Computed values

| Formula | Symmetry | System | Theory | Remark | Result |
|---|---|---|---|---|---|
| AlCuGeS4 | I-4 | at 300 K | r2SCAN | - | median mean free path of heat carriers 140 nm; median vg of heat-carrying phonons 2.9 km/s; median τ of heat-carrying phonons 47 ps |
| Ba5Zn2B4O12F2 | C2/c | holes | r2SCAN with spin–orbit coupling | The holes are so heavy that they may hop rather than move in bands, which the calculation assumes | largest ratio of power factor to scattering time at 300 K 1.5 ×10¹⁰ W/(m K² s); largest ratio of power factor to scattering time at 600 K 2.1 ×10¹⁰ W/(m K² s); largest ratio of power factor to scattering time at 900 K 3.0 ×10¹⁰ W/(m K² s) |